First-principles data

When the etch step (*O)2SiF2 + HF(g) → (*O)SiF3 + *OH (HF breaking the Si-O back bond, with a neighbouring group of the surface as the proton's relay; once the site has reacted with 1 HF) on a-SiO₂ with 4.1 OH/nm² (initial Si site coordination: 2 F at 1.57/1.57 Å + 2 O at 1.61/1.61 Å, A_cell = 1.45 nm²) is calculated with r²SCAN+rVV10 (remark: one patch of a glass that a learned potential made; one site of one small amorphous model; the surface is metastable, as it has a lower form), the Bader charge of the reacting Si atom at the transition state is 3.38 e and the Bader charge of the reacting F atom at the transition state is -0.88 e.
We ran r²SCAN+rVV10 on the reaction C2H7ClNSi* + H* → C2H8ClNSi at a full inhibitor layer of dichlorodimethylsilane (bound by SiMe2Cl2 + H* → SiC2H6Cl* + HCl; 2.6 per nm²) on amorphous Si3N4 with 4.3 NH2 and 4.3 NH per nm² (1.16 nm² cell) (remark: one patch of a glass that a learned potential made; the slab has a lower form) and found that its Bader charge of the reacting Si atom at the transition state is 3.20 e and its Bader charge of the reacting H atom at the transition state is 0.48 e.